Computed values

Formula; Symmetry; Case; Functional; Result
CuHg2GaS4; I-4; with the lattice vectors of CuHg2GaSe4; HSE; computed Eg^dir 0.572 eV
Ca4AsTe2Cl; I4/mmm; -; vdW-DF; computed Eg^dir 1.939 eV
CsKMg2As2; P4mm; -; ωB97X; computed Eg^dir 5.698 eV
ordered Hg0.75Zn0.25Te; Pm; under uniaxial strain of -3.6% in the [100] direction; PBE0-1/3; computed Eg^dir 1.668 eV
LuScAs2O8; I-4m2; -; optB88-vdW; computed Eg^dir 3.457 eV
TaInF6; Fm-3m; -; MS-PBEl; computed Eg^dir 4.189 eV
NaIn3P2Te2; P-4m2; -3% biaxial strain in the (001) plane, other dimensions held; HISS; "computed Eg^dir 1.806 eV; E(ε) − E(0) 18.33 meV/atom; mean in-plane normal stress in the tension-positive convention -3.390 GPa"
CaZn4Se5; I-4m2; -; TASK; computed Eg^dir 2.960 eV
SnPtO4; I41md; -; LDA; computed Eg^dir 0.772 eV
HgZn5S4Te2; Cm; -; DD-r2SCANH+SOC; computed Eg^dir 1.548 eV
RbBr3; P-1; with the lattice vectors of KBr3; HSE; computed Eg^dir 2.873 eV
Ba2TaNO3; Cmcm; -; HSE; computed Eg^dir 1.993 eV
ordered MgS0.5Te0.5; R3m; shear strain of +4.5% between the [1-100] and [0001] directions; GGA-PBEsol; computed Eg^dir 1.360 eV
InAlO3; R3c; -; HSE; "computed Eg^dir 4.191 eV; orientationally averaged effective hole mass (harmonic average) 2.768 m_e"
BaVPO6; P312; -; GGA-PBEsol; computed Eg^dir 1.418 eV
Sc2CuAgSe4; Cm; -; MS-B86bl; computed Eg^dir 1.219 eV